Simulation summary

crystal  space group  case  method  remark  result
rhombohedral C1 Ca1 N1 Sb1  R3m  -  MACE-MPA-0 (machine-learned potential)  without LO-TO splitting  highest optical phonon frequency at Γ 1775 cm⁻¹
orthorhombic Ca1 O4 Zn3  Amm2  biaxial ε∥ = +1%, (010) plane  MACE-MPA-0+D3(BJ) (machine-learned potential)  -  strain energy 1.485 meV per atom; ⟨σ∥⟩ (tension positive) 1.707 GPa
SnSi5Ge6  C2  -  PBEsol  -  lowest optical-branch frequency at the BZ center (negative for an imaginary mode) 71.00 cm⁻¹
monoclinic zirconium triselenide (ZrSe3)  P21/m  -1% [010] uniaxial strain  r2SCAN+D3(BJ)  -  largest Se–ligand distance in the first coordination shell 2.885 Å; average lateral strain 0.223 %
Sb2 Se1 Te2  -  sheet  PBEsol+SOC  doubtful  ionization energy 5.4 eV
monoclinic ordered Hf0.25Zr0.25Ti0.5GeSi  C2  +2.4% [100] uniaxial strain  PBE  -  DOS within ~0.4 eV of EF 0.366 states/eV per atom
rhombohedral Cu1 O3 Ta1  R-3c  -  MACE-MPA-0 (machine-learned potential)  -  bulk modulus B0 206 GPa
rhombohedral ordered Mg1.5Zn0.5SiO4  R-3m  biaxial ε∥ = +1.6%, (0001) plane  PBEsol  -  mh* (harmonic average over directions) 1.401 m0